Simulation summary

1. Cu5SnAs in P4/mmm: DFT-r2SCAN reflectance at 450 nm 44 %, reflectance at 550 nm 48 %, reflectance at 633 nm 46 %, reflectance at 650 nm 47 %
2. La2MgIn in Fm-3m: DFT-r2SCAN reflectance at 450 nm 63 %, reflectance at 550 nm 55 %, reflectance at 633 nm 57 %, reflectance at 650 nm 58 %
3. Sc4AuGaO in Cmcm: DFT-r2SCAN reflectance at 450 nm 45 %, reflectance at 550 nm 51 %, reflectance at 633 nm 55 %, reflectance at 650 nm 55 %
4. LaNi4P3 in P4/mmm: DFT-r2SCAN reflectance at 450 nm 38 %, reflectance at 550 nm 52 %, reflectance at 633 nm 56 %, reflectance at 650 nm 57 %
5. Y6IrCu5 in Cmmm: DFT-r2SCAN reflectance at 450 nm 35 %, reflectance at 550 nm 39 %, reflectance at 633 nm 47 %, reflectance at 650 nm 49 %
6. AgAl in Pmmn: DFT-r2SCAN reflectance at 450 nm 69 %, reflectance at 550 nm 74 %, reflectance at 633 nm 73 %, reflectance at 650 nm 73 %
7. Ca2Ge2Bi in P4/mbm: r2SCAN+rVV10 reflectance at 450 nm 52 %, reflectance at 550 nm 56 %, reflectance at 633 nm 50 %, reflectance at 650 nm 50 %
8. Nb3V8Mo in P3m1: DFT-r2SCAN reflectance at 450 nm 61 %, reflectance at 550 nm 64 %, reflectance at 633 nm 63 %, reflectance at 650 nm 63 %
9. Y2Zn3Ga2 in C2/m: DFT-r2SCAN reflectance at 450 nm 52 %, reflectance at 550 nm 52 %, reflectance at 633 nm 53 %, reflectance at 650 nm 53 %
10. V2MoCr in F-43m: DFT-r2SCAN reflectance at 450 nm 56 %, reflectance at 550 nm 63 %, reflectance at 633 nm 61 %, reflectance at 650 nm 61 %
11. Sc3TiC2Se2 in P3m1: DFT-r2SCAN reflectance at 450 nm 36 %, reflectance at 550 nm 41 %, reflectance at 633 nm 42 %, reflectance at 650 nm 42 %
12. Ni2PdSi in Cmcm: DFT-r2SCAN reflectance at 450 nm 50 %, reflectance at 550 nm 55 %, reflectance at 633 nm 58 %, reflectance at 650 nm 58 %
13. La4C5 in Pbam: DFT-r2SCAN reflectance at 450 nm 28 %, reflectance at 550 nm 34 %, reflectance at 633 nm 34 %, reflectance at 650 nm 34 %
14. NiAuSn6 in R-3: DFT-r2SCAN reflectance at 450 nm 78 %, reflectance at 550 nm 78 %, reflectance at 633 nm 82 %, reflectance at 650 nm 82 %
15. Y2NbC2 in C2/c: DFT-r2SCAN reflectance at 450 nm 35 %, reflectance at 550 nm 32 %, reflectance at 633 nm 34 %, reflectance at 650 nm 36 %
16. YAgAu in P4/nmm: DFT-r2SCAN reflectance at 450 nm 52 %, reflectance at 550 nm 50 %, reflectance at 633 nm 49 %, reflectance at 650 nm 49 %